DFT results

rev-vdW-DF2 predicts that the band of the symmetric C-H stretch of CH3 bonded to C (2 modes per cell) at the reacting site after the step ZnEt2 → ZnEt* + Et* on clean Ru(0001) surface (1.0 nm² supercell) (remark: such values missed their lab check in r2SCAN+rVV10; the product may have lower forms) has a mean harmonic wavenumber weighted by IR intensity of 2905 1/cm.
r2SCAN predicts that an O atom (bonded to 1 In and 3 Zn; 2.40 Å from the defect) at an O vacancy with one H 2.4 Å away (charge -1; as H on metal; the missing O was bonded to 1 In and 2 Zn; the metals nearest to the vacant site are Zn at 1.5 Å, Zn at 1.6 Å, In at 2.4 Å, Zn at 2.8 Å and Zn at 2.9 Å) in amorphous phase of In-Ga-Zn-O with 5:1:6 cation stoichiometry (remark: not checked against measurements; a learned potential made the glass; it may ionize in a larger cell; metals trap two of the electrons, and in HSE06 such forms are almost never as stable as charge +1; without the cell's charged background, about 0.2 eV higher per unit of positive charge; with the core hole its sign may differ) has an initial-state O 1s core-level shift (CLS) from the mean O binding energy in the defect-free film of -0.10 eV and an initial-state chemical shift of the O 1s XPS binding energy from the same atom's defect-free value of -0.22 eV.